DFT results

Compound, System, Theory, Remark, Transition-state Bader charge of the reacting Rh atom [e], Transition-state Bader charge of the reacting Hf atom [e], Transition-state Bader charge of the reacting Cl atom [e]
bare Rh(111) surface, "reaction HfCl4 → HfCl3* + Cl* (dissociative adsorption), 0.99 nm² cell", r2SCAN+rVV10, r2SCAN+rVV10's magnetism here may be an artefact, -0.08, 2.12, -0.49